Calculated properties

DFT-PBE run on rhombohedral MgPt₄In₄ in #166, wavelength: 633, thickness: 10 finished: smallest eigenvalue of the plasma frequency tensor = 4.40 eV, reflectivity at 633 nm = 65 %, −ε′/ε″ (633 nm) = 0.80, lightness index L* = 80, a* (redness/greenness) = 4, yellowness (b*) = 13
an optimally tuned hybrid with spin-orbit coupling run on trigonal Sr₃CaNb₂O₉ in #165 finished: theoretical E_gap = 5.29 eV
DD-r2SCANH with spin-orbit coupling run on trigonal MgAs₂O₆ in #162 finished: excess of the smallest direct bandgap over the fundamental bandgap at the DD-r2SCANH level = 0.12 eV
linear response in PBEsol run on cubic ZrTiAl₆ in #225 finished: electron-phonon mass enhancement parameter λ = 0.36